Within r2SCAN, a Si dangling bond (backed by two Ge and one Si) with Al in place of the Si near the interface of HfO2/SiO2 on Si0.75Ge0.25(001) strained to Si (0.6 Å into the Si$_{0.75}$Ge$_{0.25}$ from interface 4, lower (001) face of Si$_{0.75}$Ge$_{0.25}$ against SiO$_2$) (remark: one site in one model; shallow levels aren't counted) is found to have a q (E$_{VBM}$ ≤ E$_F$ ≤ E$_{CBM}$, Si$_{0.75}$Ge$_{0.25}$) of 0.00 e. an O dangling bond (backed by one Si) with added H near the interface of SiO2 on Si0.75Ge0.25(001) strained to Si (5.4 Å into the a-SiO$_2$ from interface 1) was studied in HISS (remark: one site in one model; shallow levels aren't counted; a lower structure may be missing), where its q (E$_{VBM}$ ≤ E$_F$ ≤ E$_{CBM}$, Si$_{0.75}$Ge$_{0.25}$) equals 0.00 e.